Calculated properties

- Ir4YLa in F-43m, #216: r2SCAN bulk modulus B0 198 GPa
- Al4AuPd in P4/mmm, #123: r2SCAN bulk modulus B0 118 GPa
- Ni5ScSi2 in Immm, #71: r2SCAN bulk modulus B0 175 GPa
- ScAsSe in Pnma, #62: r2SCAN bulk modulus B0 84 GPa